According to MACE-MPA-0 (machine-learned potential), ZnSiO3 (space group R32) has a lowest optical phonon at the zone centre (negative if imaginary) of 72.48 cm⁻¹.
At the PET-MAD-S 1.6 (machine-learned potential) level, monoclinic Al₂YScN₄ (space group P2/m) shows a lowest optical phonon at the zone centre (negative if imaginary) of 139.0 cm⁻¹.